DFT results

Task: estimate the r2SCAN+rVV10//rev-vdW-DF2 result for CH2CNHCH2 on Ru(0001) (remark: the same calculation in rev-vdW-DF2 missed its lab check).
Answer: formation energy E_f with respect to gaseous CH4, NH3 and H2 2.48 eV

Task: estimate the HISS result for the O-site N dopant in amorphous InGaZnO (In/Ga/Zn = 10/1/1) (O position with an original first shell of Ga at 1.83 Å, Zn at 1.94 Å and In at 2.13 Å, EC − EF = 0, w.r.t. ½N2 and ½O2) (remark: a learned potential made the glass; not checked against measurements, and a related check on crystals missed; a single hole may be bound too weakly; one site in one model; may include the glass's own relaxation).
Answer: ΔEf (charge 0) 4.71 eV

Q: What does HSE06-D3(BJ)//r2SCAN+rVV10 give for the reaction Hf* + 4 F* + 2 SiBr4(g) → Hf vacancy + HfF2Br2(g) + 2 SiFBr3(g) at a top Hf atom (originally bonded to 5 F and 1 O) on amorphous HfO2 with 6.7×10¹⁴ F atoms/cm² (surface area of 1.19 nm² per cell) (remark: r2SCAN+rVV10 missed its lab check on which materials etch; one patch of a glass that a learned potential made; the surface is metastable, as it has a lower form)?
A: The overall reaction energy per atom removed is 3.39 eV.

Q: What does r²SCAN give for heavily doped InP (F-43m) with 1.56% substitution of In by Si ([Si] = 3.1×10²⁰ cm⁻³) (neutral dopants in a periodic supercell, undoped r2SCAN+rVV10 lattice parameters) (remark: not checked against measurements)?
A: The change in the Fermi level's height above the CBM on including SOC (rigid bands of the undoped host filled with as many electrons) is -0.002 eV.

Q: What does rev-vdW-DF2 give for a substitutional Ga impurity at a lattice site 1.4 Å beneath the (100) surface of Mo (remark: this method missed its lab check on pure metals; reference state: run without spin, though it may be magnetic)?
A: The seg. energy (ref. like site at depth 4.6 Å, negative favors this site) is 0.07 eV.

Task: estimate the LC-ωPBE-D3(BJ)/SMD//B3LYP-D4 result for the aqueous cleavage of the Si-O bond of SiF3-OGe(OH)3 (a cluster model of SiGe's oxide) by water (3 further explicit waters, in pure water, associative path) (remark: this method missed its lab check).
Answer: ΔGRC relative to isolated reactants (T = 25 °C) 8.8 kJ/mol, G_rel of the 1st TS (forming Si–O bond, 25 °C, zero at separated reactants) 24.3 kJ/mol, G(first intermediate, adduct) − G(separated reactants) at 25 °C 8.9 kJ/mol, TS2 free energy referenced to the free reactants (H-transfer step, T = 25 °C) 16.4 kJ/mol, ΔG of the second intermediate vs. separated reactants (adduct, 25 °C) 2.3 kJ/mol and Gibbs free energy of TS3 (H transfer) relative to the separated reactants at 25 °C 17.4 kJ/mol

Q: What does transition-state theory on PBE0-D3(BJ) give for the gas-phase reaction AlMe2(OiPr) + NH3 → AlMe2(NH2) + iPrOH (remark: not checked against measurements; the saddle lies below the separated products; the reactants first form a complex; the barrier from the reactants' complex may be much higher)?
A: The log10(k_obs/s⁻¹) under pseudo-first-order conditions, 100 Pa co-reactant, 200 °C is 3.3, the log10(k_obs/s⁻¹) under pseudo-first-order conditions, 100 Pa co-reactant, 300 °C is 4.2 and the log10(k_obs/s⁻¹) under pseudo-first-order conditions, 100 Pa co-reactant, 400 °C is 4.4.

Task: estimate the HSE06-D3(BJ)//r2SCAN+rVV10 result for the reaction Al* + 3 F* + CH3SH(g) → Al vacancy + AlF2(SCH3)(g) + HF(g) at a top Al atom (originally bonded to 5 F) on α-AlF3(01-12), five-coordinated site (surface area of 1.92 nm² per cell) (remark: r2SCAN+rVV10 missed its lab check on which materials etch).
Answer: overall reaction energy per atom removed 5.86 eV